| Formula | Symmetry | Case | Theory | Remark | Result | experimental value |
|---|---|---|---|---|---|---|
| Ba3WO6 | P-1 | - | DFT (r2SCAN) | - | density 6.89 g/cm³; cohesive energy 6.03 eV/atom | - |
| CsK2AuO | I4/mcm | - | r2SCAN+rVV10 | - | net magnetic moment 0.00 μB per atom | - |
| Na$_2$AgAs | Cmcm, no. 63 | - | r2SCAN+rVV10 | - | shear modulus 20 GPa; Young's modulus 50 GPa | - |
| LiCoMoCl$_6$ | P312, no. 149 | - | r2SCAN+rVV10 | - | volume 21.2 Å³ per atom | - |
| TlAgS$_2$ | I$\bar{4}$2d, no. 122 | - | hybrid DFT (HSE06) | - | net magnetic moment 0.00 μB per atom | - |
| Ba2BC2N2(CN) | Cm | - | DFT (r2SCAN) | - | density 3.66 g/cm³; energy above competing phases 358 meV/atom; cohesive energy 5.74 eV/atom | - |
| CaLaCu$_2$O$_4$ | I$\bar{4}$2m, no. 121 | - | DFT (PBE) | - | volume 13.0 Å³ per atom | - |
| NaPb$_2$GdTe$_4$ | I4/mmm, no. 139 | - | DFT (r2SCAN) | - | formation energy -1.00 eV per atom | - |
| VClF | Pmma, no. 51 | - | r2SCAN+U | - | largest atomic moment 2.28 μB; magnetisation 0.00 T; lead of parallel spins over the best other order -169.2 meV per magnetic atom | - |
| Zn$_2$NI | Pnma, no. 62 | - | DFT (PBE) | - | formation energy -0.22 eV per atom | - |
| UO$_3$ | Cmcm, no. 63 | - | r2SCAN+rVV10 | - | density 8.30 g/cm³; energy above competing phases 101 meV/atom; cohesive energy 6.78 eV/atom | UO3 (phase not stated): density 7.29 g/cm³ (288 to 298 K) |
| ordered Rb$_{0.5}$Li$_{0.5}$I | I$\bar{4}$2d, no. 122 | - | r2SCAN+rVV10 | - | density 3.75 g/cm³; energy above competing phases 40 meV/atom; cohesive energy 2.85 eV/atom | - |
| BeCl$_2$ | I$\bar{4}$3m, no. 217 | gap: G0W0 | the Bethe-Salpeter equation (on r2SCAN's bands) | - | binding energy of the lowest singlet exciton by the Bethe-Salpeter equation 1.671 eV; height of the first bright exciton above the lowest singlet 346 meV; separation of the lowest singlet from the first that isn't dark 62 meV; height of the lowest singlet exciton above the lowest triplet 247.9 meV | - |
| Cs$_2$KInH$_6$ | Fm$\bar{3}$m, no. 225 | - | DFT (r2SCAN) | - | density 3.68 g/cm³; cohesive energy 2.08 eV/atom | - |
| CsNaSnO$_3$ | Cmcm, no. 63 | - | r2SCAN+rVV10 | - | shear modulus 20 GPa; Young's modulus 55 GPa | - |
| Na$_3$NiO$_3$ | C2/m, no. 12 | - | DFT (r2SCAN) | - | density 3.17 g/cm³; energy above competing phases 30 meV/atom; cohesive energy 3.70 eV/atom | - |
| MnZrF6 | R-3 | - | r2SCAN+U | - | largest atomic moment 4.28 μB; magnetisation 0.00 T; lead of parallel spins over the best other order -1 meV per magnetic atom | - |
| LiPbF3 | Pm-3m | - | hybrid DFT (HSE06) | - | calculated least direct gap 5.27 eV | - |
| Li$_4$Cu$_5$S$_5$ | R3m, no. 160 | - | the learned potential PET-MAD, at its own relaxed structure and not DFT's | - | volume in a learned potential, at its own relaxed structure 15.88 Å³ per atom; formation energy in a learned potential, at its own relaxed structures -0.642 eV per atom; energy above rivals in a learned potential, at its own relaxed structures 146 meV per atom | - |
| perovskite KNiF$_3$ | - | - | hybrid DFT (HSE06) | - | formation energy -2.70 eV per atom | - |
| EuSO$_4$ | I$\bar{4}$2m, no. 121 | - | DFT (PBEsol) | - | energy to lift an f electron into the empty bands, in the Hubbard-I limit 3.7 eV | - |
| Zr$_2$Ti$_2$MoCu | P4/nmm, no. 129 | - | DFT (r2SCAN) | the magnetic order is undecided | net magnetic moment 0.07 μB per atom | - |
| Mn$_2$FeOF$_5$ | P$\bar{4}$2$_1$m, no. 113 | - | DFT (r2SCAN) | - | largest atomic moment 4.18 μB; magnetisation 0.00 T; lead of parallel spins over the best other order -112 meV per magnetic atom | - |
| HfCoB | Pnma | - | DFT (PBE) | - | formation energy -0.60 eV per atom | - |